## MoTiSe3Te [P21/m]
rev-vdW-DF2 results
a-axis lattice constant: 6.210 Å
length of lattice vector b: 3.443 Å
c-axis lattice parameter: 12.49 Å
calculated density: 6.323 g/cm³
mean distance to the closest neighbouring atom: 2.583 Å
interaxial angle β in the conventional cell: 90.18 degrees

## MgAs2O6 [P42/mnm]
DFT (PBEsol) results
remark: doubtful
mean clamped-ion dielectric constant: 4.699
isotropically averaged refractive index n(λ → ∞): 2.168